Simulation summary

compound & symmetry & theory & result \\
\hline
Ti2CuAl & P4/mmm & r2SCAN & ρλ along the worst axis 20.2 ×10⁻¹⁶ Ω m² \\
Pd4Pt2Sn & C2/m & r2SCAN & ρλ along the worst axis 18.8 ×10⁻¹⁶ Ω m² \\
Ba2Pd5Cu5 & Pmmm & r2SCAN & ρλ along the worst axis 20.4 ×10⁻¹⁶ Ω m² \\
hexagonal YZrNi2P2 (yttrium zirconium nickel phosphide) & P6_3/mmc, no. 194 & r2SCAN & ρλ along the worst axis 36.7 ×10⁻¹⁶ Ω m² \\
orthorhombic CrRh5Pt6 intermetallic & Immm, no. 71 & r2SCAN & ρλ along the worst axis 6.93 ×10⁻¹⁶ Ω m²; transport spin polarization Pt -44 % \\
rhombohedral MnCo3Si4 (manganese cobalt silicide) & R3, no. 146 & r2SCAN & ρλ along the worst axis 611 ×10⁻¹⁶ Ω m²; transport spin polarization Pt 96 % \\
orthorhombic Pt2MnIn intermetallic & Pmmn, no. 59 & r2SCAN & ρλ along the worst axis 35.9 ×10⁻¹⁶ Ω m² \\
rhombohedral GdNiAl4Ge2 (gadolinium nickel aluminum germanide) & R-3m, no. 166 & r2SCAN & ρλ along the worst axis 91.4 ×10⁻¹⁶ Ω m² \\
tetragonal Ti4FeIr intermetallic & P4/mmm, no. 123 & r2SCAN & ρλ along the worst axis 23.0 ×10⁻¹⁶ Ω m²; transport spin polarization Pt -11 % \\
orthorhombic Mg8ZnAl2 intermetallic & Immm, no. 71 & r2SCAN & ρλ along the worst axis 14.1 ×10⁻¹⁶ Ω m² \\
orthorhombic Zn4In intermetallic & Cmcm, no. 63 & r2SCAN & ρλ along the worst axis 10.4 ×10⁻¹⁶ Ω m² \\
hexagonal Pt2BiTe (platinum bismuth telluride) & P-6m2, no. 187 & r2SCAN & ρλ along the worst axis 12.1 ×10⁻¹⁶ Ω m² \\
orthorhombic Zr11Pt4Zn9 intermetallic & Cmmm, no. 65 & r2SCAN & ρλ along the worst axis 50.3 ×10⁻¹⁶ Ω m²; transport spin polarization Pt 10 % \\
Hf3ZrN & Immm & r2SCAN & ρλ along the worst axis 14.9 ×10⁻¹⁶ Ω m² \\
β-Au2Al & - & r2SCAN & ρλ along the worst axis 19.9 ×10⁻¹⁶ Ω m² \\
tetragonal CaRh2Ga2 intermetallic & I4/mmm, no. 139 & r2SCAN & ρλ along the worst axis 41.6 ×10⁻¹⁶ Ω m² \\
TmAlB4 & Pbam & r2SCAN & ρλ along the worst axis 35.2 ×10⁻¹⁶ Ω m² \\
monoclinic VNi4Ga intermetallic & C2/m, no. 12 & r2SCAN & ρλ along the worst axis 25.5 ×10⁻¹⁶ Ω m² \\
Pu2Al3Ge & R-3m & r2SCAN & ρλ along the worst axis 27.7 ×10⁻¹⁶ Ω m² \\
La3Pd3Ag & C2/m & r2SCAN & ρλ along the worst axis 28.5 ×10⁻¹⁶ Ω m² \\
orthorhombic Ag3Au intermetallic & Pmmn, no. 59 & r2SCAN & ρλ along the worst axis 10.2 ×10⁻¹⁶ Ω m² \\
orthorhombic Ru2SnP (ruthenium tin phosphide) & Pmmn, no. 59 & r2SCAN & ρλ along the worst axis 20.2 ×10⁻¹⁶ Ω m² \\
orthorhombic MoCrMn intermetallic & Imma, no. 74 & r2SCAN & ρλ along the worst axis 15.1 ×10⁻¹⁶ Ω m²; transport spin polarization Pt -4 % \\
orthorhombic Ba3Sr2Ca3 intermetallic & Immm, no. 71 & r2SCAN & ρλ along the worst axis 95.0 ×10⁻¹⁶ Ω m²; transport spin polarization Pt 14 % \\